First-principles data

compound	space group	case	functional	cell volume per atom [A^3/atom]
CrIr5	Cmmm	-	r2SCAN+rVV10	13.8
KAu2PSe4	I222	at 1.5 GPa	DFT-PBEsol	25.1
NiAlH6	R-3	-	PET-OMat-S (machine-learned potential)	8.0
Al1 Cs1 Se3	No. 9	-	BEEF-vdW	36.1
ordered Sn0.875Si0.125	No. 160	-	GFN1-xTB (tight binding)	32.5
Ta1 W7	No. 123	-	DFT-HSE06	16.0
In2 Mg1 O6 Zn2	No. 160	(11-20)-plane biaxial strain: -1%	MACE-MPA-0 (machine-learned potential)	13.1
Au1 Cs1 F6 Fr2	No. 225	-	DFT-HSE06	23.7
Co5In	P-62m	-	SevenNet-0 (machine-learned potential)	12.5
Zn4S3Te	R3m	-1.5% uniaxial strain along [0001]	DFT (LDA)	20.5
Ru1 V3	No. 225	-	DFT-r2SCAN	13.1
Ca2TiO4	I4/mmm	-	PET-OMAD-S+D3(BJ) (machine-learned potential)	11.9
Cu4 Sc3 Si4 Y1	No. 12	-	PET-OMat-S (machine-learned potential)	16.6
Al1 Mn2 Mo1	No. 225	(001)-plane biaxial strain: -4.5%	rVV10	12.4
Mg1 O2 Sn1	No. 107	(100)-plane biaxial strain: +1%	HSE06+D3	16.8
Zr2RuAl3	R-3m	-	DFT-r2SCAN	17.1
Al1 Mo1	No. 194	-	DFT-r2SCAN	15.4
ordered In0.5Al0.5S	No. 62	-	DFT-r2SCAN	24.7
Al2Te2BrI	P1	-	HSE06+D3(BJ)	33.3
Ba3 O4 Pt1	No. 139	-	r2SCAN+rVV10	17.9
BaSrCu2Si2	P-3m1	-	DFT-r2SCAN	23.8
AcAgOS	P4/nmm	-	MACE-MPA-0+D3(BJ) (machine-learned potential)	18.9
At2 H4 Li3 Na3	No. 21	-	r2SCAN+D3(BJ)	17.1
Bi1 O10 Sb3 Si2	No. 1	-	DFT-PBEsol	13.6